First-principles data

tantalum at the Σ5 (001) twist grain boundary in face-centered cubic copper, 0.64 nm² per solute atom by PBEsol (remark: only its sign in r2SCAN was checked against measurements) -> Rice-Wang embrittlement energy per solute atom, signed negative for embrittlers and positive for cohesion enhancers, solute at its lowest-energy site on either fracture surface 0.33 eV